Simulation summary

At the PBE0-D3(BJ)//ωB97X-D3(BJ) level, the gas-phase dissociative electron attachment e⁻ + GeHMe2Cl → GeHMeCl⁻ + CH3 (remark: not checked against measurements) shows a thermochemical threshold energy at 0 K of 1.28 eV.

At the harmonic transition-state theory on optB88-vdW//rev-vdW-DF2 level, the reaction CCN* → C2* + N* on Al/Ir-terminated IrAl(110) (remark: the same calculation in rev-vdW-DF2 missed its lab check on barriers) shows a log10 of the forward rate constant in s⁻¹ (200 °C) of -9.7, a log10 of the forward rate constant in s⁻¹ (300 °C) of -5.9, a log10 of the forward rate constant in s⁻¹ (400 °C) of -3.3 and a log10 of the backward rate constant in s⁻¹ (300 °C, per site at unit coverages) of -6.2.